## Ba₂TiSnO₆ (space group P4/mmm)
MACE-MPA-0 (machine-learned potential) results
formation energy: -2.77 eV/atom